HSE06@PBE run on WSeTe, nanosheet, +2.4% biaxial strain in its plane finished: calculated VBM–CBM gap = 1.42 eV
PBE0 run on GeSi5N8 (Pm), -2.4% biaxial strain in the (100) plane finished: calculated VBM–CBM gap = 6.47 eV